crystal; method; remark; result
AlInAs₂ (001) [zincblende (100)] on top of PrOCl (001); r²SCAN+rVV10 with HSE06 band edges; 4f levels left out; "valence-band edge of AlInAs₂ above that of PrOCl 3.08 eV; conduction-band edge of AlInAs₂ above that of PrOCl -1.41 eV"
SiGe (110) on top of Y₂O₃ (110); r²SCAN+rVV10 with HSE06 band edges; -; "valence-band edge of SiGe above that of Y₂O₃ 3.66 eV; conduction-band edge of SiGe above that of Y₂O₃ -1.02 eV"
CuRhO₂ (101̄4) on top of BAs (110); r²SCAN+rVV10 with HSE06 band edges; -; "valence-band edge of CuRhO₂ above that of BAs -0.63 eV; conduction-band edge of CuRhO₂ above that of BAs -0.10 eV"
P63mc ZnS(10-10) [4H polytype] on C2/m AlNbO4(001); r²SCAN+rVV10 with HSE06 band edges; -; "valence-band edge of ZnS above that of AlNbO₄ 2.21 eV; conduction-band edge of ZnS above that of AlNbO₄ 0.54 eV"